MgMoSe4 (C2/c) | rVV10 | volume per atom 25.1 Å^3/atom
Co1 Fe1 Rh1 Si1 (F-43m), +2% strain applied along the [001] axis | r2SCAN+rVV10 | volume per atom 12.1 Å^3/atom
Be5Zr (P6/mmm) | PET-OMAD-S (machine-learned potential) | volume per atom 10.2 Å^3/atom
Al2 N3 Sc1 (I-4m2), -2.25% strain applied along the [100] axis | DFT (r2SCAN) | volume per atom 11.6 Å^3/atom